Simulation summary

Crystal  Symmetry  Case  Functional  Formation energy with Fermi level in mid gap [eV]
ordered Mg₀.₅Zn₀.₅Se  Pmn2₁, no. 31  Co_{Mg} defect, under the most favorable growth conditions for the defect  r2SCAN+rVV10 with HSE06 band edges  0.15
thorium nitride fluoride  R-3m, no. 166  Va_{Th} defect, under the most favorable growth conditions for the defect  r2SCAN with HSE06 band edges  4.99
ordered Mg₀.₂₅Cd₀.₇₅Te  P-43m, no. 215  Hᵢ defect, under the most favorable growth conditions for the defect  r2SCAN+rVV10 with HSE06 band edges  2.08
PdLi₂O₂  Immm, no. 71  N_{O} defect, under the most favorable growth conditions for the defect  r2SCAN with HSE06 band edges  2.97